Relaxed structures from a DFT study of WCl5 adsorbed on bare Si0.5Ge0.5(100), with buckled dimers (p(2×2))

They can include metastable forms and reference structures, such as a clean host or a free molecule. Learned potentials proposed many of the starting structures, and made any amorphous part.

A slab (Cl5Ge28H16Si28W, net moment 1 μB), relaxed in r2SCAN+rVV10 with the first 32 atoms held:
78
Lattice="11.0667 0 0 0 11.0667 0 0 0 31" pbc="T T F"
H 3.598 0.842 5.015
H 9.121 0.841 5.006
H 4.704 1.916 5.021
H 10.257 1.954 5.036
H 0.807 3.582 5.037
H 6.372 3.599 5.017
H 1.93 4.685 5.029
H 7.483 4.721 5.046
H 9.133 6.326 5.044
H 3.584 6.371 5
H 4.724 7.489 5.036
H 10.237 7.505 5.044
H 0.831 9.102 5.049
H 6.342 9.119 5.042
H 1.928 10.234 5.017
H 7.467 10.225 5.018
Ge 2.767 0 5.959
Ge 8.3 0 5.959
Si 0 2.767 5.959
Ge 5.533 2.767 5.959
Ge 2.767 5.533 5.959
Si 8.3 5.533 5.959
Si 0 8.3 5.959
Si 5.533 8.3 5.959
Si 1.383 1.383 7.343
Ge 6.917 1.383 7.343
Si 4.15 4.15 7.343
Ge 9.683 4.15 7.343
Si 1.383 6.917 7.343
Si 6.917 6.917 7.343
Ge 4.15 9.683 7.343
Ge 9.683 9.683 7.343
Si 5.541 0.001 8.711
Si 2.744 2.806 8.679
Si 0.051 5.512 8.708
Ge 5.511 5.545 8.712
Si 8.255 8.316 8.692
Ge 0.012 0.013 8.769
Ge 8.351 2.722 8.77
Ge 2.736 8.282 8.752
Ge 4.105 1.366 10.024
Si 6.91 4.129 9.994
Ge 9.662 6.909 9.994
Si 1.406 4.146 10.125
Si 1.383 9.674 10.12
Si 9.74 1.387 10.21
Ge 4.142 6.925 10.227
Ge 6.907 9.71 10.154
Si 8.206 5.526 11.275
Si 2.736 0 11.427
Ge 5.546 2.793 11.385
Si 0.118 2.716 11.512
Ge 11.047 8.271 11.468
Ge 8.355 0.019 11.643
Si 5.477 8.406 11.586
Ge 2.729 5.507 11.667
Ge 9.679 4.203 12.632
Si 6.91 6.914 12.699
Si 1.512 1.354 12.907
Si 3.999 9.724 12.925
Ge 6.894 1.469 13.026
Ge 4.178 4.003 12.988
Si 9.831 9.717 12.968
Ge 1.428 7.074 13.089
Si 4.745 0.716 13.712
Si 10.514 5.99 13.939
Ge 8.814 7.742 13.881
Si 5.968 5.24 14.035
Si 0.648 10.554 14.046
Ge 7.976 3.383 14.149
Ge 3.13 2.323 14.535
Ge 2.397 8.838 14.625
Cl 10.203 5.152 15.963
Cl 5.231 5.78 16.032
Cl 8.036 7.542 16.013
W 7.587 4.92 16.105
Cl 6.607 2.901 16.806
Cl 7.973 5.396 18.353

A slab (Cl5Ge28H16Si28W, net moment 1 μB), relaxed in r2SCAN+rVV10 with the first 32 atoms held:
78
Lattice="11.0667 0 0 0 11.0667 0 0 0 31" pbc="T T F"
H 3.598 0.842 5.015
H 9.121 0.841 5.006
H 4.704 1.916 5.021
H 10.257 1.954 5.036
H 0.807 3.582 5.037
H 6.372 3.599 5.017
H 1.93 4.685 5.029
H 7.483 4.721 5.046
H 9.133 6.326 5.044
H 3.584 6.371 5
H 4.724 7.489 5.036
H 10.237 7.505 5.044
H 0.831 9.102 5.049
H 6.342 9.119 5.042
H 1.928 10.234 5.017
H 7.467 10.225 5.018
Ge 2.767 0 5.959
Ge 8.3 0 5.959
Si 0 2.767 5.959
Ge 5.533 2.767 5.959
Ge 2.767 5.533 5.959
Si 8.3 5.533 5.959
Si 0 8.3 5.959
Si 5.533 8.3 5.959
Si 1.383 1.383 7.343
Ge 6.917 1.383 7.343
Si 4.15 4.15 7.343
Ge 9.683 4.15 7.343
Si 1.383 6.917 7.343
Si 6.917 6.917 7.343
Ge 4.15 9.683 7.343
Ge 9.683 9.683 7.343
Si 2.713 2.823 8.678
Si 0.047 5.515 8.7
Ge 5.544 5.513 8.729
Ge 2.771 8.266 8.737
Si 8.248 8.313 8.689
Si 5.539 11.054 8.719
Ge 0.003 0.046 8.752
Ge 8.335 2.733 8.791
Ge 4.087 1.385 9.988
Ge 9.634 6.879 9.97
Si 1.391 9.682 10.033
Si 1.363 4.146 10.147
Si 6.939 4.139 10.088
Si 9.735 1.4 10.221
Ge 4.186 6.91 10.218
Ge 6.897 9.68 10.176
Ge 0.006 8.279 11.328
Ge 5.504 2.735 11.426
Si 8.289 5.524 11.383
Si 2.757 11.025 11.364
Ge 8.349 0.015 11.623
Si 0 2.808 11.585
Ge 2.719 5.532 11.623
Si 5.554 8.296 11.646
Si 1.434 1.344 12.818
Si 4.036 9.684 12.85
Ge 9.573 4.209 12.917
Si 7.004 6.834 12.854
Si 9.76 9.582 12.859
Ge 7.054 1.57 13.042
Ge 4.249 4.173 12.968
Ge 1.375 7.097 12.962
Si 5 0.587 13.589
Si 0.733 10.356 13.667
Ge 3.295 2.207 14.075
Si 6.162 5.038 14.139
Si 10.608 6.045 14.071
Ge 8.829 7.769 14.164
Ge 2.421 8.796 14.516
Ge 7.937 3.302 14.629
Cl 0.086 5.458 15.992
Cl 5.48 5.798 15.971
Cl 6.209 9.572 16.07
W 8.254 8.719 16.416
Cl 9.915 10.217 16.593
Cl 8.419 7.022 17.839

A slab (Cl5Ge28H16Si28W, net moment 1 μB), relaxed in r2SCAN+rVV10 with the first 32 atoms held:
78
Lattice="11.0667 0 0 0 11.0667 0 0 0 31" pbc="T T F"
H 3.598 0.842 5.015
H 9.121 0.841 5.006
H 4.704 1.916 5.021
H 10.257 1.954 5.036
H 0.807 3.582 5.037
H 6.372 3.599 5.017
H 1.93 4.685 5.029
H 7.483 4.721 5.046
H 9.133 6.326 5.044
H 3.584 6.371 5
H 4.724 7.489 5.036
H 10.237 7.505 5.044
H 0.831 9.102 5.049
H 6.342 9.119 5.042
H 1.928 10.234 5.017
H 7.467 10.225 5.018
Ge 2.767 0 5.959
Ge 8.3 0 5.959
Si 0 2.767 5.959
Ge 5.533 2.767 5.959
Ge 2.767 5.533 5.959
Si 8.3 5.533 5.959
Si 0 8.3 5.959
Si 5.533 8.3 5.959
Si 1.383 1.383 7.343
Ge 6.917 1.383 7.343
Si 4.15 4.15 7.343
Ge 9.683 4.15 7.343
Si 1.383 6.917 7.343
Si 6.917 6.917 7.343
Ge 4.15 9.683 7.343
Ge 9.683 9.683 7.343
Si 2.711 2.827 8.665
Si 0.047 5.531 8.706
Ge 5.553 5.508 8.727
Ge 2.769 8.255 8.739
Si 8.254 8.321 8.69
Si 5.539 11.062 8.716
Ge 11.053 0.041 8.759
Ge 8.344 2.719 8.793
Ge 4.129 1.446 9.976
Ge 9.668 6.931 10
Si 1.422 9.711 10.021
Si 1.345 4.134 10.127
Si 6.97 4.148 10.08
Ge 4.177 6.886 10.218
Ge 6.892 9.676 10.163
Si 9.706 1.369 10.254
Si 2.765 0.026 11.299
Ge 5.588 2.756 11.435
Si 8.303 5.558 11.381
Ge 0.044 8.355 11.412
Si 0.024 2.766 11.569
Ge 2.757 5.436 11.61
Si 5.555 8.275 11.613
Ge 8.296 11.051 11.677
Si 4.085 9.775 12.703
Si 1.482 1.344 12.808
Ge 9.568 4.128 12.909
Si 7.006 6.854 12.869
Ge 4.065 3.928 13.045
Ge 1.389 6.943 12.982
Si 9.583 9.482 12.984
Ge 6.866 1.454 13.067
Si 6.171 4.801 13.647
Si 0.529 10.438 13.562
Si 10.317 6.228 13.702
Si 4.857 0.479 14.012
Ge 2.349 8.904 14.116
Ge 3.076 2.166 14.547
Ge 8.626 7.799 14.505
Ge 7.842 3.247 14.557
Cl 4.457 7.185 15.402
Cl 5.216 10.494 15.91
W 3.204 8.774 16.616
Cl 2.068 10.7 16.917
Cl 1.537 7.451 17.302
Cl 4.709 8.427 18.303

A slab (Cl5Ge28H16Si28W, net moment 1 μB), relaxed in r2SCAN+rVV10 with the first 32 atoms held:
78
Lattice="11.0667 0 0 0 11.0667 0 0 0 31" pbc="T T F"
H 3.598 0.842 5.015
H 9.121 0.841 5.006
H 4.704 1.916 5.021
H 10.257 1.954 5.036
H 0.807 3.582 5.037
H 6.372 3.599 5.017
H 1.93 4.685 5.029
H 7.483 4.721 5.046
H 9.133 6.326 5.044
H 3.584 6.371 5
H 4.724 7.489 5.036
H 10.237 7.505 5.044
H 0.831 9.102 5.049
H 6.342 9.119 5.042
H 1.928 10.234 5.017
H 7.467 10.225 5.018
Ge 2.767 0 5.959
Ge 8.3 0 5.959
Si 0 2.767 5.959
Ge 5.533 2.767 5.959
Ge 2.767 5.533 5.959
Si 8.3 5.533 5.959
Si 0 8.3 5.959
Si 5.533 8.3 5.959
Si 1.383 1.383 7.343
Ge 6.917 1.383 7.343
Si 4.15 4.15 7.343
Ge 9.683 4.15 7.343
Si 1.383 6.917 7.343
Si 6.917 6.917 7.343
Ge 4.15 9.683 7.343
Ge 9.683 9.683 7.343
Si 2.715 2.813 8.67
Si 0.037 5.522 8.701
Ge 5.544 5.526 8.718
Ge 2.763 8.271 8.741
Si 8.249 8.316 8.692
Si 5.546 11.048 8.713
Ge 0.002 0.04 8.765
Ge 8.347 2.727 8.791
Ge 4.105 1.385 9.974
Ge 9.646 6.903 9.992
Si 1.348 4.132 10.122
Si 6.948 4.156 10.055
Si 1.408 9.693 10.056
Si 9.722 1.381 10.248
Ge 4.185 6.919 10.217
Ge 6.904 9.687 10.181
Ge 5.568 2.741 11.349
Si 8.269 5.539 11.389
Ge 11.027 8.351 11.372
Si 2.766 11.055 11.365
Si 0.034 2.78 11.585
Ge 2.73 5.489 11.578
Si 5.554 8.297 11.648
Ge 8.339 11.059 11.674
Si 1.453 1.301 12.819
Si 4.102 9.771 12.834
Ge 4.188 4.053 12.918
Ge 9.572 4.154 12.91
Si 7.056 6.928 12.91
Ge 1.347 6.989 12.947
Ge 6.908 1.526 12.979
Si 9.695 9.53 12.956
Si 6.276 4.87 13.691
Si 10.295 6.27 13.686
Si 0.433 10.606 14.015
Si 5.063 0.46 14.069
Ge 2.249 8.929 14.131
Ge 3.265 2.149 14.205
Ge 8.681 7.899 14.509
Ge 7.885 3.235 14.559
Cl 10.984 0.18 15.93
Cl 5.584 10.882 15.976
Cl 0.708 3.99 16.056
W 2.703 3.054 16.473
Cl 4.414 4.473 16.756
Cl 2.769 1.33 17.874
